Calculated properties

Task: estimate the DFT-r2SCAN result for In3PAs2 (space group P-3m1).
Answer: DOS within ~0.4 eV of EF 0.431 states/eV per atom

Task: estimate the DFT-HSE06 result for a (001) film of LuSn2 (about 8 Å thick, with Y for the outermost Lu).
Answer: computed bandgap energy 0.00 eV

Task: estimate the r2SCAN+D3(BJ) result for substitutional O on the N site in Ti4SiN2 (space group Cmcm, #63) (substitution level 1/12).
Answer: DOS within ~0.4 eV of EF 0.493 states/eV per atom

Q: What does PET-OMat-S (machine-learned potential) give for the (101) surface of ordered CoIn0.2Al0.8 (space group P4/mmm, #123) (5.6 Å slab)?
A: The surface formation energy is 2.21 J/m².

Task: estimate the DFT-PBEsol result for the (110) surface of W4Mo5 (space group I4/mmm) (13.3 Å film).
Answer: workfunction 4.76 eV

Q: What does DFT-PBEsol give for Ni4Co4Mn (space group I4/mmm, #139)?
A: The lowest Γ-point phonon frequency excluding acoustic modes (imaginary reported as negative) is 174.2 cm^-1.

Task: estimate the DFT-r2SCAN result for neutral Al on the Pt site (next to 1 Al, 2 Ge, 4 Pt and 4 Sc) in AlPt4Sc2Ge (space group Amm2, #38) (24-atom simulation cell).
Answer: mean outward displacement of first-shell atoms from the defect site -0.024 Å and largest host-atom relaxation distance 0.375 Å

Task: estimate the DFT-r2SCAN result for Y6P2As3Sb (space group C2/m, #12).
Answer: DOS within ~0.4 eV of EF 0.096 states/eV per atom, isotropic shear modulus μ (Hill approximation) 54.63 GPa, polycrystalline Young's modulus (Hill) 133.4 GPa, Poisson's ratio νH in the Hill approximation 0.221, speed of sound (longitudinal, polycrystalline) 5.405 km/s and isotropic aggregate VS 3.234 km/s